DFT results

HfN [Fm-3m], Pd impurity, rich limits set by the pure elements or spontaneous vacancies, ignoring other compounds
functional: PBEsol on r2SCAN geometries
remark: not checked against measurements
activation energy for interstitial diffusion at equilibrium under Hf-rich conditions, referenced to the most stable site: 6.81 eV
activation energy for interstitial diffusion at equilibrium under N-rich conditions, referenced to the most stable site: 7.99 eV

TiSi2 [Cmcm], Au impurity, rich limits set by the pure elements or spontaneous vacancies, ignoring other compounds
functional: optB86b-vdW on r2SCAN geometries
remark: not checked against measurements
activation energy for interstitial diffusion at equilibrium under Ti-rich conditions, referenced to the most stable site: 5.93 eV
activation energy for interstitial diffusion at equilibrium under Si-rich conditions, referenced to the most stable site: 5.08 eV

Ta [Im-3m], Pd impurity
functional: RPBE on r2SCAN geometries
remark: the same calculation in r2SCAN missed its lab check
equilibrium activation energy for diffusion by the interstitial mechanism, relative to its most stable site: 4.14 eV

ZrB2 [P6/mmm], Pt impurity, rich limits set by the pure elements or spontaneous vacancies, ignoring other compounds
functional: PBEsol on r2SCAN geometries
remark: not checked against measurements; may not be converged with the cell's size; this route is in doubt
activation energy for interstitial diffusion at equilibrium under Zr-rich conditions, referenced to the most stable site: 9.59 eV
activation energy for interstitial diffusion at equilibrium under B-rich conditions, referenced to the most stable site: 9.39 eV

Nb2N [P-31m], dissolved Pt, rich limits set by the pure elements or spontaneous vacancies, ignoring other compounds
functional: optB86b-vdW on r2SCAN geometries
remark: not checked against measurements; a lower, disordered structure isn't counted; this route is in doubt
activation energy for interstitial diffusion at equilibrium under Nb-rich conditions, referenced to the most stable site: 3.90 eV
activation energy for interstitial diffusion at equilibrium under N-rich conditions, referenced to the most stable site: 5.47 eV

ZrN [Fm-3m], dissolved V, rich limits set by the pure elements or spontaneous vacancies, ignoring other compounds
functional: PBEsol on r2SCAN geometries
remark: not checked against measurements
activation energy for interstitial diffusion at equilibrium under Zr-rich conditions, referenced to the most stable site: 6.65 eV
activation energy for interstitial diffusion at equilibrium under N-rich conditions, referenced to the most stable site: 9.62 eV

Ta2N [P-31m], Pt impurity, rich limits set by the pure elements or spontaneous vacancies, ignoring other compounds
functional: optB86b-vdW on r2SCAN geometries
remark: not checked against measurements
activation energy for interstitial diffusion at equilibrium under Ta-rich conditions, referenced to the most stable site: 4.80 eV
activation energy for interstitial diffusion at equilibrium under N-rich conditions, referenced to the most stable site: 6.35 eV

RuSi [Pm-3m], dissolved Sn, rich limits set by the pure elements or spontaneous vacancies, ignoring other compounds
functional: RPBE on r2SCAN geometries
remark: not checked against measurements
activation energy for interstitial diffusion at equilibrium under Ru-rich conditions, referenced to the most stable site: 8.85 eV
activation energy for interstitial diffusion at equilibrium under Si-rich conditions, referenced to the most stable site: 8.38 eV

ZrC [Fm-3m], dissolved Re, rich limits set by the pure elements or spontaneous vacancies, ignoring other compounds
functional: optB86b-vdW on r2SCAN geometries
remark: not checked against measurements
activation energy for interstitial diffusion at equilibrium under Zr-rich conditions, referenced to the most stable site: 7.03 eV
activation energy for interstitial diffusion at equilibrium under C-rich conditions, referenced to the most stable site: 8.22 eV

Ni3Si [Pm-3m], W impurity, rich limits set by the pure elements or spontaneous vacancies, ignoring other compounds
functional: r²SCAN
remark: not checked against measurements
activation energy for interstitial diffusion at equilibrium under Ni-rich conditions, referenced to the most stable site: 6.89 eV
activation energy for interstitial diffusion at equilibrium under Si-rich conditions, referenced to the most stable site: 5.62 eV

TaN [P-62m], Sn impurity, rich limits set by the pure elements or spontaneous vacancies, ignoring other compounds
functional: optB86b-vdW on r2SCAN geometries
remark: not checked against measurements; may not be converged with the cell's size; this route is in doubt
activation energy for interstitial diffusion at equilibrium under Ta-rich conditions, referenced to the most stable site: 10.30 eV
activation energy for interstitial diffusion at equilibrium under N-rich conditions, referenced to the most stable site: 12.98 eV

HfC [Fm-3m], W impurity, rich limits set by the pure elements or spontaneous vacancies, ignoring other compounds
functional: RPBE on r2SCAN geometries
remark: not checked against measurements
activation energy for interstitial diffusion at equilibrium under Hf-rich conditions, referenced to the most stable site: 9.80 eV
activation energy for interstitial diffusion at equilibrium under C-rich conditions, referenced to the most stable site: 10.92 eV